DFT results

* amorphous ternary oxide containing indium and gallium in a mole ratio of 2 to 1, Ga atom (with a share of the trapped electrons; neighbours O at 1.91, 2.01, 2.09 and 2.29 Å; nearest metal Ga at 2.92 Å; 1.55 Å from the defect) at an O vacancy (charge 0; the missing O was bonded to 2 In and 2 Ga; nearest metals Ga at 1.6 Å, In at 2.1 Å, Ga at 2.2 Å, In at 2.4 Å and Ga at 3.4 Å): LAK ΔSCF on r2SCAN geometries (remark: not checked against measurements; a learned potential made the glass; the structure isn't a minimum in HSE06) Ga 2p core-level binding energy shift relative to the Ga average in the defect-free film -0.54 eV